{"formula": "the gas-phase dissociation HNSi⁺ → NH⁺ + Si", "case": "parent molecule: iminosilylene", "xc": "ωB97M-V//ωB97X-D3(BJ)", "remark": "not checked against measurements; a ground state's spin is unsure", "dissociation energy at 0 K [eV]": 10.01}
{"formula": "freestanding HfO2 membrane with (111) faces and 5 cation layers, derived from the monoclinic P21/c polymorph", "case": "-3% in-plane biaxial strain, unpassivated", "xc": "LDA on r2SCAN+rVV10 geometries", "remark": "not checked against measurements", "specific surface energy (mean of both faces, relative to the equally strained crystal) [J m-2]": 1.58, "relative energy (unstrained monoclinic P21/c bulk taken as zero) [meV per cation]": 491.0, "relative energy of the identically strained bulk counterpart (unstrained monoclinic P21/c bulk taken as zero) [meV per cation]": 40.9, "absolute vacuum-level difference between the two surfaces [eV]": 0.00}
{"formula": "a-ZrO2/a-Al2O3 interface with a nearby oxygen vacancy", "case": "0.9 Å into the amorphous Al2O3 from interface 1, total charge +1, reaction: H in the O vacancy → the vacancy + H on a nearby anion", "xc": "HSE06 + transition-state theory with a kT/h prefactor", "remark": "one path at one site in one model; not checked against measurements", "order of magnitude, log10(k/s⁻¹), of the forward rate with zero-point vibrational energy correction at 125 °C": -25.2, "order of magnitude, log10(k/s⁻¹), of the forward rate with zero-point vibrational energy correction at 400 °C": -9.4}
{"formula": "clean Si(100)-p(2×2) with buckled dimers", "case": "O atom (in OH; bonded to H, and to Si of the surface) of reacted SiMe3(OH) (split into C3H9Si (on Si) and OH (on Si)), adsorbed at an areal density of 0.85/nm²", "xc": "r2SCAN ΔSCF on r2SCAN+rVV10 geometries", "remark": "its lab check passed, but had no case like this; other products may be lower", "O 1s core-electron binding energy (CEBE) from the adsorbate-free substrate's vacuum level on a scale anchored to one measured line [eV]": 537.04}